DFT results

According to r²SCAN+rVV10, the band of the rock of NH2 bonded to Si (one mode per cell) at the reacting site before the step N-H* + SiMe3(NMe2) → N-SiMe3* + HNMe2 on SiO2(101) (α-cristobalite, 4.9 NH2/nm²) (cell area 1.6 nm²) (remark: not checked against measurements; one of several forms of this termination) has an I_IR per cell (E ⊥ surface) of 0.1 km/mol.